First-principles data

DFT (LDA) gives CuAlSnSe4 (I-4) ((001) biaxial strain, ε = -1%) a cell volume per atom of 23 Å3/atom.